* the gas-phase dissociation MnCp(CO)(PF3)⁺ → MnCp(PF3) + CO⁺: ωB97M-V//ωB97X-D3(BJ) (remark: not checked against measurements; a ground state's spin is unsure) E_diss at 0 K 8.71 eV
* gas-phase dissociation Hf(OMe)4(OMe2)⁺ (rearranged) → Hf(OMe)4⁺ + Me2O: ωB97M-V//ωB97X-D3(BJ) (remark: not checked against measurements) E_diss at 0 K 1.60 eV
* gas-phase dissociation MoO2Cl2(thf)⁻ (in loosely held pieces) → MoO2Cl2⁻ + THF, thf: tetrahydrofuran: ωB97M-V//ωB97X-D3(BJ) (remark: not checked against measurements) E_diss at 0 K 0.34 eV
* gas-phase dissociation ScCl3(py)⁺ → ScCl2(py)⁺ + Cl, py: pyridine: ωB97M-V//ωB97X-D3(BJ) (remark: not checked against measurements) E_diss at 0 K 1.26 eV
* gas-phase dissociation SiCl(NMe2)⁺ → SiCl + NMe2⁺ (rearranged): ωB97M-V//ωB97X-D3(BJ) (remark: not checked against measurements) E_diss at 0 K 1.19 eV
* the gas-phase dissociation Hf(OMe)4(py)⁺ → Hf(OMe)3(py) + OCH3⁺ (rearranged), py: pyridine: ωB97M-V//ωB97X-D3(BJ) (remark: not checked against measurements) E_diss at 0 K 3.60 eV
* the gas-phase dissociation NiH(dmamp)⁺ → NiH + dmamp⁺ (rearranged), dmamp: 1-dimethylamino-2-methyl-2-propoxo: ωB97M-V//ωB97X-D3(BJ) (remark: not checked against measurements) E_diss at 0 K 0.32 eV
* gas-phase dissociation Co(CO)2(NO)(py)⁻ (in loosely held pieces) → Co(CO)(NO)(py)⁻ + CO, py: pyridine: ωB97M-V//ωB97X-D3(BJ) (remark: not checked against measurements; the double hybrid and the other functionals disagree; spin-contaminated) E_diss at 0 K 0.96 eV
* gas-phase dissociation LaCp2(SiH3)⁻ → LaCp2⁻ + SiH3: ωB97M-V//ωB97X-D3(BJ) (remark: not checked against measurements; a ground state's spin is unsure; spin-contaminated) E_diss at 0 K 2.99 eV
* the gas-phase dissociation RhCp(CO)(thf)⁺ → RhCp(thf)⁺ + CO, thf: tetrahydrofuran: ωB97M-V//ωB97X-D3(BJ) (remark: not checked against measurements) E_diss at 0 K 1.54 eV
* gas-phase dissociation Ti(CH2tBu)Cl3⁺ → Ti(CH2tBu)Cl2⁺ (rearranged) + Cl: ωB97M-V//ωB97X-D3(BJ) (remark: not checked against measurements; the ion is at best metastable) E_diss at 0 K 2.09 eV
* gas-phase dissociation BH(tBu)2⁺ → BH(tBu)⁺ (rearranged) + tBu: ωB97M-V//ωB97X-D3(BJ) (remark: not checked against measurements) E_diss at 0 K 0.90 eV
* the gas-phase dissociation Te(NHMe)(NEtMe)⁻ → Te(NEtMe) + NHMe⁻: ωB97M-V//ωB97X-D3(BJ) (remark: not checked against measurements) E_diss at 0 K 1.89 eV
* gas-phase dissociation CoH(cod)⁻ → Co(cod) + H⁻, cod: 1,5-cyclooctadiene: ωB97M-V//ωB97X-D3(BJ) (remark: not checked against measurements; spin-contaminated) E_diss at 0 K 2.49 eV
* the gas-phase dissociation Cr(CO)4(NMe3)⁺ → Cr(CO)3(NMe3) + CO⁺: ωB97M-V//ωB97X-D3(BJ) (remark: not checked against measurements; far from the other functionals; the double hybrid and the other functionals disagree; a ground state's spin is unsure) E_diss at 0 K 9.20 eV
* gas-phase dissociation WOCl4(thf)⁺ → WOCl4 + THF⁺, thf: tetrahydrofuran: ωB97M-V//ωB97X-D3(BJ) (remark: not checked against measurements) E_diss at 0 K 0.59 eV